Simulation summary

## (10-10) rhombohedral Ta6Nb surface (space group R-3), 10.6 Å slab
HSE results
calculated band gap: 0.00 eV

## Ba2Mn2CoNiP4 (space group C222)
HSE results
calculated band gap: 0.00 eV

## trigonal PbBi2O6 (space group P-31m)
r2SCAN-L results
calculated band gap: 0.57 eV
measured: band gap = 1.92 eV (PbSb2O6 type)

## V2Pd2C (space group R-3m), (10-11) surface, 9.8 Å film
HSE12s results
calculated band gap: 0.00 eV

## Fe2Ge, (110)-oriented film, thickness ~11 Å, Ru replacing the outermost Fe atoms
HISS results
calculated band gap: 0.00 eV

## BaPb4S5 (space group Immm)
GGA-PBEsol results
calculated band gap: 0.93 eV

## monoclinic NbMoS4 (space group Cm), two-dimensional (2D) nanosheet, 2-layer
LDA results
calculated band gap: 0.00 eV

## Al2SnBr6 (space group R3)
GW (G₀W₀@PBEsol) results
calculated band gap: 3.80 eV

## WRuGe2 (space group Fm-3m)
r²SCAN results
calculated band gap: 0.00 eV

## In5Te2SeS2 (space group R-3m)
HSE results
calculated band gap: 0.00 eV

## ZrPtZnIn, (110)-oriented film, thickness ~9 Å, Al replacing the outermost In atoms
HSEsol results
remark: doubtful: the gap is so narrow that the bands may be crossed or inverted
calculated band gap: 0.10 eV

## MgY2S3 (space group I4/mmm), (001) surface, 8.2 Å film
HSE03 results
calculated band gap: 0.00 eV

## orthorhombic BaAuAs (space group Cmcm)
r²SCAN results
calculated band gap: 0.00 eV

## CaPdIn2, (001) film, about 8 Å thick, with Sn for the outermost In
GGA-PBEsol results
calculated band gap: 0.00 eV

## orthorhombic Ti3MoC3 (space group Cmcm)
LDA results
calculated band gap: 0.00 eV

## (001) monoclinic MgHf2S4 surface (space group C2/m), 16.4 Å slab
HSE results
calculated band gap: 0.00 eV